DFT (r2SCAN) gives trigonal Nb6CN2 (P312, no. 149) a formation energy from the elements of -0.93 eV/atom. DFT (PBEsol) gives AgBC4P2N2 (Cmm2) a formation energy from the elements of 0.69 eV/atom. mBEEF predicts that orthorhombic IrPtAl2 (Pmmm, no. 47) has a formation energy from the elements of -1.11 eV/atom. r2SCAN+D3(BJ)-ATM predicts that hexagonal BaCaOS (P63mc, no. 186) has a formation energy from the elements of -2.66 eV/atom.